DFT results

crystal	symmetry	system	theory	remark	result
zinc-blende InAs	F-43m	F on As's site, neutral, F relaxed off the site, like an interstitial beside a vacancy	DFT-PBEsol	-	d(F–In) for the 2 closest In neighboring F or its starting site 2.25 Å; F–In distance (3rd to 4th nearest In among the neighbors of F and of its initial site) 3.08 Å
low-density amorphous InGaZnO$_{4}$ (4.75 g/cm³)	-	O atom (bonded to 1 In and 2 Ga at 1.79 to 2.08 Å), quenched sample no. 7, free of defects	LAK on r²SCAN geometries	such values missed their lab check; a learned potential made the glass	¹⁷O NMR quadrupolar coupling parameter C_Q 4.10 MHz